compound; space group; functional; remark; ratio of bulk to shear moduli (K/G); longitudinal wave velocity [km s⁻¹]; transverse elastic wave velocity vt [km s⁻¹]; average sound velocity [km s⁻¹]; θD [K]; glass limit of κ_lat [W/mK]
Ca2Ir3Sn intermetallic; R-3m; DFT-r2SCAN; metallic, and in good metals electrons carry most of the heat; 2.61; 4.41; 2.22; 2.49; 277; 0.69
sodium silver chloride Na3AgCl4; I4/mmm; DFT-r2SCAN; -; 2.10; 4.16; 2.24; 2.50; 267; 0.62
Ca2AgGe2Si; Fmmm; DFT-r2SCAN; metallic, and in good metals electrons carry most of the heat; 1.49; 5.11; 3.04; 3.37; 356; 0.79
Pd8Al2Se; P4/mmm; DFT-r2SCAN; metallic, and in good metals electrons carry most of the heat; 2.77; 4.99; 2.46; 2.76; 332; 0.90
C2H6FeO6; P21/c; r²SCAN+U+rVV10; -; 2.52; 4.47; 2.28; 2.55; 360; 1.1
scandium titanium carbide Sc2Ti2C3; C2/m; DFT-r2SCAN; metallic, and in good metals electrons carry most of the heat; 1.35; 8.62; 5.26; 5.81; 736; 1.9
melilite-type Dy2Be2GeO7; -; DFT-r2SCAN; -; 1.88; 6.55; 3.65; 4.07; 547; 1.6
La3Ag3Au2 intermetallic; P-62m; DFT-r2SCAN; metallic, and in good metals electrons carry most of the heat; 3.18; 3.22; 1.52; 1.71; 172; 0.40
HoIn3; Pm-3m; DFT-r2SCAN; metallic, and in good metals electrons carry most of the heat; 2.30; 3.36; 1.76; 1.97; 203; 0.46
SrAgSbSe3; P21/m; r²SCAN+rVV10; -; 2.09; 3.48; 1.88; 2.10; 211; 0.46
calcium lanthanum silicide CaLaSi; Pnma; DFT-r2SCAN; metallic, and in good metals electrons carry most of the heat; 1.71; 4.67; 2.68; 2.97; 289; 0.59
hafnium titanium carbide HfTi5C3; C2/m; DFT-r2SCAN; metallic, and in good metals electrons carry most of the heat; 1.71; 7.43; 4.26; 4.73; 588; 1.5
BaCa2(CO3)2F2; Cmcm; DFT-r2SCAN; -; 1.96; 5.53; 3.05; 3.40; 428; 1.2
strontium ruthenium hydride Sr2RuH6; Fm-3m; DFT-r2SCAN; -; 1.51; 4.80; 2.84; 3.15; 408; 1.1
sodium zinc arsenide NaZn4As3; R-3m; DFT-r2SCAN; -; 1.66; 4.13; 2.39; 2.65; 290; 0.67
lanthanum indium sulfide LaInS3; Pnma; DFT-r2SCAN; -; 2.03; 5.02; 2.73; 3.05; 323; 0.74
La2Pd6Ga; P-3m1; DFT-r2SCAN; metallic, and in good metals electrons carry most of the heat; 3.13; 4.17; 1.97; 2.22; 248; 0.63
Ba2Zn5Al3 intermetallic; P-4m2; DFT-r2SCAN; metallic, and in good metals electrons carry most of the heat; 2.05; 4.07; 2.21; 2.46; 260; 0.59
CaMgAu6; Pmm2; DFT-r2SCAN; metallic, and in good metals electrons carry most of the heat; 4.23; 3.12; 1.32; 1.49; 168; 0.46
Sc11Ir4; Fm-3m; DFT-r2SCAN; metallic, and in good metals electrons carry most of the heat; 2.94; 4.69; 2.27; 2.55; 280; 0.70
calcium scandium zirconium oxide CaSc2ZrO6; R3; DFT-r2SCAN; -; 2.15; 7.91; 4.24; 4.74; 607; 1.7
Ca2Cu4ZnSi3; P-4m2; DFT-r2SCAN; metallic, and in good metals electrons carry most of the heat; 2.08; 5.61; 3.04; 3.39; 398; 1.0
lanthanum rhodium phosphide LaRh5P2; Immm; DFT-r2SCAN; metallic, and in good metals electrons carry most of the heat; 2.75; 5.47; 2.71; 3.04; 361; 0.96
GeVO4; I41md; r²SCAN+U; -; 1.82; 9.08; 5.11; 5.69; 798; 2.4